Computed values

Calculations on Si1 Ta1 Ti1 [I4/mmm, tetragonal] with r2SCAN yield a volume per atom of 16.5 Å3/atom.
Calculations on a (001)-oriented surface of Al1 O4 Sr2 [I4/mmm, tetragonal] (18.7 Å film) with PBEsol yield a theoretical band-gap energy of 0.00 eV.
With DD-RSH-CAM, we obtain for Ge substituting for Al in LiAlSi2O6 [C222] (1 in 4) a theoretical largest energy gap near the Fermi level of 4.949 eV, a theoretical highest occupied to lowest unoccupied eigenvalue gap of 3.790 eV, a total magnetization of the cell of 1 μB and a maximum local spin moment of 0.302 μB.
With r2SCAN, we obtain for a W<sub>Mo</sub> (q = 0) center (next to 1 Ge and 9 Si) in Ge1 Mo2 Si7 W2 [P4mm, tetragonal] (48-atom cell, from the pure elements) a defect formation energy of 0.50 eV.
Calculations on a two-dimensional structure of Cu1 O4 Sn3 with vdW-DF2 yield a N(E) within ~0.4 eV of E<sub>F</sub> of 0.136 states/eV per atom.
With r2SCAN, we obtain for a neutral Ru-on-Sc antisite in ScTaRuIr [F-43m] (32-atom cell, from the pure elements) a defect formation energy of 1.59 eV.
Calculations on a F<sub>i</sub> (q = 0) center in Al2 N3 Sc1 [Cm, monoclinic] (36-atom cell) with LDA yield a total magnetization of the cell of 1 μB and a maximum local spin moment of 0.332 μB.
With PET-OMAD-S (machine-learned potential), we obtain for Ga3 Ge2 Y3 Zn1 [P-62m, hexagonal] a formation energy per atom of -0.69 eV atom⁻¹.
Calculations on an Al<sub>In</sub> center in In1 N6 Sc3 Y2 [Pmmm, orthorhombic] (1 in 4) with HSE06 yield a theoretical largest energy gap near the Fermi level of 1.484 eV and a theoretical highest occupied to lowest unoccupied eigenvalue gap of 1.484 eV.
Calculations on PdNi5Te8 [F-43m] with HSE06 yield a theoretical band-gap energy of 0.00 eV.
With r2SCAN+D3(BJ), we obtain for Be2 Ge1 In4 N8 Si1 [Amm2, orthorhombic] a direction-averaged hole mass m<sub>h</sub> (harmonic mean) of 0.391 m₀.
With HSEsol, we obtain for a (11-20)-oriented surface of Ag2 Ca4 Ga1 Zn1 [R-3m, rhombohedral] (12.8 Å film) a N(E) within ~0.2 eV of E<sub>F</sub> of 0.511 states/eV per atom.
With BEEF-vdW, we obtain for a (110)-oriented surface of Cu7 Rh3 [C2/m, monoclinic] (3.5 Å film) a N(E) within ~0.2 eV of E<sub>F</sub> of 1.288 states/eV per atom.
With HSE06, we obtain for Br2 Cs1 O1 Rb3 [Immm, orthorhombic] (remark: doubtful: the cell and its end members may not have kept one structure) an E<sub>mix</sub> (ref. Rb<sub>4</sub>OBr<sub>2</sub> and Cs<sub>4</sub>OBr<sub>2</sub>, both I4/mmm) of 19.35 meV/atom.
Calculations on Br2 S2 Zr1 [P-1, triclinic] with rVV10 yield a lowest zone-center optical phonon frequency (negative if imaginary) of 66.16 cm-1.
Calculations on the (100) surface of LaBS3 [P21/m] (20.1 Å film) with HSE06 yield an average distance from each atom to its closest neighbor of 2.024 Å, a film thickness t from the outermost nuclear positions of 18.59 Å and a minimum interatomic distance of 1.791 Å.